RbK2TlI4 (P2/m, monoclinic)
functional: r2SCAN+rVV10
remark: without LO-TO splitting
highest-frequency Γ mode without LO–TO splitting: 124 cm⁻¹

CaCoSi4O10 (Ccce, orthorhombic)
functional: r2SCAN+U
remark: without LO-TO splitting
highest-frequency Γ mode without LO–TO splitting: 1287 cm⁻¹

CaZrTeO6 (P-31c, trigonal)
functional: r2SCAN
remark: without LO-TO splitting
highest-frequency Γ mode without LO–TO splitting: 689 cm⁻¹

Ho(SeO3)F (P21/c, monoclinic)
functional: r2SCAN
remark: without LO-TO splitting
highest-frequency Γ mode without LO–TO splitting: 841 cm⁻¹

KBiGeS4 (P21/c)
functional: r2SCAN+rVV10
remark: without LO-TO splitting
highest-frequency Γ mode without LO–TO splitting: 417 cm⁻¹

BaSr2TiO5 (Immm, orthorhombic)
functional: r2SCAN
remark: without LO-TO splitting
highest-frequency Γ mode without LO–TO splitting: 589 cm⁻¹

silver thioarsenate (Pmn21, orthorhombic)
functional: r2SCAN
remark: without LO-TO splitting
highest-frequency Γ mode without LO–TO splitting: 384 cm⁻¹

PbS2 (Pnnm)
functional: r2SCAN+rVV10
remark: has imaginary modes; without LO-TO splitting
highest-frequency Γ mode without LO–TO splitting: 490 cm⁻¹